DFT results

DFT-PBEsol run on HfB2, (11-20) film, about 8 Å thick finished: DOS within ~0.2 eV of E_F = 0.442 states/eV per atom
DFT-PBEsol run on chalcopyrite ZnSiAs2, antimony dopant on a silicon site, 1 in 8 finished: substitutional energy = 1.44 eV
DFT-PBEsol run on W2GeSi3 (space group Amm2), (010) surface plane, 4.6 Å film finished: average nearest-neighbor distance ⟨d_NN⟩ = 2.550 Å, z_max − z_min of the slab's atomic positions = 3.055 Å, shortest interatomic distance = 2.522 Å
DFT-r2SCAN run on NaPt3B (space group P6/mmm), selenium dopant on a boron site, 25% Se finished: lattice parameter a = 5.645 Å, c-axis lattice parameter = 5.701 Å, average distance from the dopant site to its 6 nearest neighbors = 2.357 Å, relative change in volume per atom = 6.484 %